DFT results

Q: What does r²SCAN + SOC give for AuAlSe<sub>2</sub> (#5)?
A: The VB spin splitting is 64 meV and the spin-splitting energy ΔE (CB) is 110 meV.